Calculated properties

Cu–0.11% Zr with a grain size of 200 nm and Σ5(310) grain boundaries by PBE => energy of segregation -1.80 eV